Calculated properties

r2SCAN+rVV10 predicts that the reaction Hf(NMe2)4 → Hf(NMe2)3* + NMe2* (Hf(NMe2)4 = tetrakis(dimethylamido)hafnium) on clean Pt(111) (1.07 nm² cell) (remark: crowded by its periodic images; its electronic state is in doubt) has a dTS(Hf–N) of the bond cleaved in the reaction of 3.07 Å and a lower limit of the transition-state imaginary frequency of 30 cm-1.